Compound & Space group & System & Method & Remark & Result \\
\hline
SiC & F-43m & in biaxial tension in (111), equal strains in the plane, free along its normal & r2SCAN meta-GGA & - & average in-plane true stress at 0.8% biaxial strain 4.79 GPa; average in-plane true stress at 2% biaxial strain 11.3 GPa; average in-plane true stress at 4% biaxial strain 20.8 GPa; average in-plane true stress at 6% biaxial strain 28.4 GPa; average in-plane true stress at 8% biaxial strain 34.5 GPa; average in-plane true stress at 10% biaxial strain 39.2 GPa \\
AlAs & F-43m & in biaxial tension in (110), equal strains in the plane, free along its normal & DFT (PBEsol) & - & average in-plane true stress at 0.8% biaxial strain 1.19 GPa; average in-plane true stress at 2% biaxial strain 2.87 GPa; average in-plane true stress at 4% biaxial strain 5.48 GPa; average in-plane true stress at 6% biaxial strain 7.74 GPa; average in-plane true stress at 8% biaxial strain 9.64 GPa; average in-plane true stress at 10% biaxial strain 11.1 GPa \\
Co & P63/mmc & in biaxial tension in (10-10), equal strains in the plane, free along its normal & DFT (PBEsol) & past the first instability in PBEsol & average in-plane true stress at 8% biaxial strain 23.4 GPa; average in-plane true stress at 10% biaxial strain 24.8 GPa; average in-plane true stress at 11.4% biaxial strain 25.2 GPa; average in-plane true stress at 12% biaxial strain 25.2 GPa; average in-plane true stress at 13% biaxial strain 24.7 GPa; average in-plane true stress at 14% biaxial strain 25.7 GPa \\
CoAl & Pm-3m & in biaxial tension in (110), equal strains in the plane, free along its normal & DFT (PBEsol) & - & average in-plane true stress at 12% biaxial strain 24.2 GPa; average in-plane true stress at 14% biaxial strain 24.1 GPa; average in-plane true stress at 16% biaxial strain 23.0 GPa \\
Ru & Fm-3m & in biaxial tension in (100), equal strains in the plane, free along its normal & DFT (PBEsol) & - & average in-plane true stress at 0.8% biaxial strain 3.98 GPa; average in-plane true stress at 2% biaxial strain 9.66 GPa; average in-plane true stress at 4% biaxial strain 18.6 GPa \\
RuSi & Pm-3m & in biaxial tension in (111), equal strains in the plane, free along its normal & RPBE & - & average in-plane true stress at 0.8% biaxial strain 2.22 GPa; average in-plane true stress at 2% biaxial strain 5.58 GPa; average in-plane true stress at 4% biaxial strain 11.3 GPa \\
GaSb & F-43m & in biaxial tension in (100), equal strains in the plane, free along its normal & DFT (PBEsol) & - & average in-plane true stress at 0.8% biaxial strain 0.65 GPa; average in-plane true stress at 2% biaxial strain 1.56 GPa; average in-plane true stress at 4% biaxial strain 2.88 GPa; average in-plane true stress at 6% biaxial strain 3.97 GPa; average in-plane true stress at 8% biaxial strain 4.84 GPa; average in-plane true stress at 10% biaxial strain 5.45 GPa \\